DFT results

When gold on the iridium site in IrCoSi$_{4}$ in No. 166 (1 in 4) is calculated with GGA-PBE, the density of states N(E) averaged over approximately E$_{F}$ ± 0.4 eV is 0.279 states/eV per atom.